Computed values

PBEsol predicts that thallium(I) hexafluoroarsenate [R-3] has a formation enthalpy of -2.15 eV per atom.
PET-OMat-S+D3(BJ) (machine-learned potential) predicts that InGa3Al2N6 (indium gallium aluminum nitride) [Cm] has a formation enthalpy of -0.79 eV per atom.